tetragonal Zn$_{3}$Zr$_{2}$ (P4/mbm) by r²SCAN → zz component of the Zr electric-field-gradient tensor in its principal axis system -9.68 ×10²¹ V/m², Zr quadrupolar asymmetry parameter η$_{Q}$ 0.31, Zr quadrupolar coupling magnitude 41.2 MHz, frequency of the uppermost Zr NQR line 12.1 MHz
NaV(NH3)O3 (P63) by r²SCAN → heat of formation -1.53 eV/atom
trigonal Ga$_{6}$RuY$_{2}$ (P$\bar{3}$m1) by r²SCAN → Y 4d orbital occupancy per atom 2.1, occupied Y 4d band centre relative to E$_{F}$ -2.76 eV, Ru 4d orbital occupancy per atom 7.5, occupied Ru 4d band centre relative to E$_{F}$ -2.30 eV, Ga 4s orbital occupancy per atom 1.0, occupied Ga 4s band centre relative to E$_{F}$ -6.74 eV
Tl2Cu2USe4 (C2/m) by r2SCAN+rVV10 → opposite-spin valence band edge below the VBM 0.43 eV, opposite-spin conduction band edge above the CBM 0.54 eV
tetragonal AuPt$_{5}$Si (P4/mmm) by r²SCAN → R(450 nm) 55 %, R(550 nm) 64 %, R(633 nm) 65 %, R(650 nm) 65 %
triclinic (NH$_{4}$)$_{2}$Cu$_{2}$P$_{6}$O$_{18}$·8H$_{2}$O (P$\bar{1}$) by r2SCAN+rVV10 → elastic constant C$_{24}$ 2.8 GPa, elastic constant C$_{25}$ 2.2 GPa, elastic constant C$_{26}$ -3.5 GPa, elastic constant C$_{34}$ 10.0 GPa, elastic constant C$_{35}$ 8.8 GPa, elastic constant C$_{36}$ 5.1 GPa
tetragonal Tl$_{2}$EuSr (P4/mmm) by r²SCAN → Im ε$_{inter}$ at ħω = 3 eV 5.5, Im ε$_{inter}$ at ħω = 5 eV 4.7
lüneburgite (Mg$_{3}$[BPO$_{4}$(OH)$_{3}$]$_{2}$·6H$_{2}$O) by GW (G₀W₀@r2SCAN) → calculated min. direct gap 9.20 eV, quasiparticle weight at the valence band maximum 0.82, Z factor at the conduction band edge 0.88
orthorhombic GaY$_{2}$Si$_{3}$ (Imm2) by r²SCAN → C$_{abs}$/V of a small sphere in water (400–700 nm) 16 μm²/μm³, C$_{abs}$/V of a small sphere in water (700–1350 nm) 5.3 μm²/μm³
tetragonal NiCo$_{4}$ (I4/m) by r²SCAN → Ni quadrupolar coupling magnitude 0.408 MHz, frequency of the uppermost Ni NQR line 0.204 MHz
trigonal Zn$_{8}$Sc$_{3}$Y (P3m1) by r²SCAN → R(450 nm) 43 %, R(550 nm) 55 %, R(633 nm) 58 %, R(650 nm) 59 %
tetragonal Ir$_{4}$FeLa$_{2}$P$_{3}$ (P$\bar{4}$m2) by r²SCAN → density of states at the Fermi level 0.31 per eV per atom